First-principles data

According to HSE06, tetragonal CuNb₇ [P4/mmm] has a lowest Γ-point phonon frequency excluding acoustic modes (imaginary reported as negative) of 79.69 cm⁻¹.

At the mBJ level, trigonal AlGaInN₃ [P3m1] (+1% [0001] uniaxial strain) shows a theoretical electronic band gap of 1.70 eV.

According to PET-OMat-S (machine-learned potential), monoclinic NiTa₅ [C2/m] has a ΔH_f of -0.04 eV/atom.

According to PET-OMat-S (machine-learned potential), LaAu5Zn [I-4m2] has a ΔH_f of -0.52 eV/atom.

At the PBEsol level, hexagonal AgNa₃Te [P6₃/m] shows a ΔH_f of -0.42 eV/atom.

According to MACE-MPA-0 (machine-learned potential), tetragonal Zr₂ScAg [P4mm] has a C44 of 47.10 GPa, a ν_H of 0.319, an isotropic aggregate V_P of 4.397 km s⁻¹, a polycrystalline shear wave velocity of 2.268 km s⁻¹ and a Debye temperature from elastic constants of 270.5 K.

At the r2SCAN+SOC level, orthorhombic Al₄Pd₂CaBa [Amm2] shows a volume of 22.6 A^3/atom.

At the r2SCAN level, rhombohedral MgBa₄Te₅ [R-3m] shows a ΔH_f of -1.84 eV/atom.

At the r2SCAN level, triclinic Li₅NaCl₃Br₃ [P1] shows a volume of 24.0 A^3/atom.

According to r2SCAN, tetragonal CoNb₂ [I4/mcm] ((110) biaxial strain, ε = -3%) has an a-axis lattice constant of 6.106 Å, a cell length c of 4.850 Å, a density of 9.011 g cm⁻³, an avg. NN distance r_NN of 2.538 Å, a minimum first-shell coordination distance d_min of Nb of 2.545 Å and a longest Nb bond length in the first coordination shell of 3.325 Å.

At the LDA level, orthorhombic Zr₂CN [Pmmn] (at the lattice parameters of Nb₂CN) shows a mean density of states in a window of roughly ±0.2 eV centred on E_F of 0.193 states/eV per atom.

At the PBEsol level, Nb2Ru2CN [Pm] shows a bulk modulus of 235 GPa.